| Compound | Space group | Case | Functional | Remark | Result |
|---|---|---|---|---|---|
| an extra Mg atom in amorphous La2Si2O7 | - | charge +2, mean over cells | r2SCAN+rVV10 on r2SCAN geometries | not checked against measurements; a learned potential made the glass; a lower path may be missing; the glass settles at the lowest site, which raises the barrier | effective migration barrier over 10 Å, measured from the lowest site 2.83 eV |
| 4H-SiC | - | Ir on the C site (IrC), 4H phase, Ir displaced from the quasi-cubic C site on relaxation, -1 charge state, 1×10²⁰ defects per cm³, without phonon-electron scattering, at 300 K in the relaxation time approximation | PBEsol (partly with r2SCAN force constants) + T-matrix and Boltzmann transport | the same calculation in r2SCAN missed its lab check on dopants that give free carriers; the defect's scattering is probably a little low; from a small supercell, whose images affect the defect strongly | 50% accumulation frequency of the lattice thermal conductivity 5.0 THz; phonon mean-free-path threshold below which 50% of heat conduction occurs 86 nm |
| regular Si-Si bond with added 2 F near the interface of SiO2 on relaxed Si0.25Ge0.75(001) | - | depth in Si0.25Ge0.75 = 0.7 Å, relative to interface 2 | DFT-r2SCAN | one site in one model; not checked against measurements | total energy gain from adding 2 free F atoms, charge state 0 throughout 9.71 eV; dissociation energy into 2 free F atoms, Fermi level at the VBM of Si0.25Ge0.75 9.71 eV; energy gained on binding 2 isolated fluorine atoms, Fermi level at mid-gap of Si0.25Ge0.75 9.71 eV; binding energy relative to 2 atomic F (positive if bound), EF = E_VBM + Eg of Si0.25Ge0.75 9.71 eV |
| Be-doped polar orthorhombic Hf0.5Zr0.5O2 (Pca2₁) with Be on 3.12% of cation sites and charge-compensating vacancies on 1.56% of O sites | - | epitaxially strained to the (001) plane of the polar phase at 0% biaxial strain, in its own lowest-energy orientation, single Zr16Hf15BeO63 SQS | r2SCAN+rVV10 | - | unit-cell volume per cation site 33.56 Å3; in-plane film stress, averaged over the two in-plane directions (tensile > 0) 0.0 GPa |
| amorphous Ga-Zn oxide (Ga:Zn = 2:1) | - | O atom (neighbours Ga at 1.91 Å (which has 4 O), Ga at 1.97 Å (4 O), Ga at 2.09 Å (5 O), Zn at 2.25 Å (4 O); 2.0 Å from the defect) at an O vacancy (charge +2; the missing O was bonded to 2 Ga and 1 Zn; nearest metals Zn at 1.9 Å, Ga at 1.9 Å, Ga at 3.0 Å, Zn at 3.3 Å and Ga at 3.5 Å), 1 eV broadening, energy scale calibrated to ZnO's measured peak | r2SCAN with a full core hole | not checked against measurements; a learned potential made the glass | absolute height of the 1st of 2 peaks in the oxygen K-edge absorption spectrum 1.43 Mb; peak absorption cross section at the oxygen K edge (2nd peak out of 2) 0.65 Mb |
| Sb_5 cluster on Ru(0001) with a 1/4 ML (2×2) O overlayer in hcp hollow sites | - | lowest-energy geometry found, no chemical reaction with the support | r2SCAN+rVV10 | this method missed its lab check; the slab's magnetism may be an artefact | cluster binding energy per atom vs. separated adatoms on the surface (positive = bound) -0.25 eV; dissociation energy for loss of one atom as an isolated adatom -0.32 eV; E_bind per atom, free-atom reference (positive = stable) 3.88 eV |
| β-Si3N4(0001) with surface densities of 6.0 nm⁻² for NH2 and 6.0 nm⁻² for NH | - | band of the rock of CH3 bonded to N (the 3rd highest in wavenumber of 3 such; 2 modes per cell) at the reacting site after the step N-Hf(NH2)(NMe2)2* + NH3 → N-Hf(NH2)2(NMe2)* + HNMe2 (earlier: Hf(NMe2)4 binds at N-H and loses NMe2 as HNMe2, then NH3 replaces the grafted group's NMe2 with NH2, releasing HNMe2), simulation cell of 1.5 nm² | r2SCAN+rVV10 | not checked against measurements; the product may have lower forms | infrared band strength per cell for out-of-plane polarisation 0.2 km/mol |
| C | Fd-3m | B on C's site next to Mg on C's site, charge +1, spin 1, about C3v symmetry, nucleus: Mg with 1 B at 1.87 Å and 11 C at 1.92 to 2.57 Å, part of the defect, 1.92 Å from the atom with the most spin | DD-PBE0 on HSE06 geometries | - | CQ(²⁵Mg) -0.92 MHz; ∫(ρ↑ − ρ↓) dV over the atom's Voronoi cell 0.116 electrons |
| otherwise clean Si(001)-2×1, with its top layer of Ge | - | reaction CH2CH(CH3)2* → H* + CH2C(CH3)2(g) (β-hydride elimination; the group's β H atom goes to a surface Ge atom that is two bonds from its site) at the two atoms of one dimer (Ge-CH2CH(CH3)2 and Ge-H), 2.36 nm² cell | r2SCAN+rVV10 | - | ZPE correction to Ea -0.17 eV |
| VC | Fm-3m | diffusion of interstitial F, lowest-energy state has F occupying a C site with that C displaced, F2 partial pressure 1 bar, assuming dilute solution and no compound | r2SCAN+rVV10 + harmonic transition-state theory on rescaled r2SCAN geometries and vibrations | not checked against measurements; run without spin, though r2SCAN would give the crystal moments; the small cell strains the saddle, raising its energy; a lower path may have been missed | log10 permeability in atoms/(m·s) at 100 °C -36.3; log10 permeability in atoms/(m·s) at 400 °C -11.5; log10 permeability in atoms/(m·s) at 800 °C 0.0 |
| Ga2O3 with an amorphous structure | - | O atom (of a hydroxyl; neighbours Ga at 1.87 Å (which has 4 O), Ga at 1.96 Å (5 O); H at 0.986 Å; 0.99 Å from the defect) at interstitial H (charge -1; as a hydroxyl; nearest metals Ga at 2.5 Å, Ga at 2.5 Å, Ga at 2.7 Å, Ga at 2.9 Å and Ga at 3.1 Å) | r2SCAN ΔSCF | a learned potential made the glass; metals trap two of the electrons; without the cell's charged background, about 0.2 eV higher per unit of positive charge | ΔEB(O 1s) with respect to the pristine-film O average 1.47 eV |
| gaseous AsMe2 | - | name: dimethylarsenic | binary-encounter-Bethe (BEB) theory on G0W0 levels//ωB97X-D3(BJ) | not checked against measurements | incident electron energy at maximum ionization cross section 63 eV |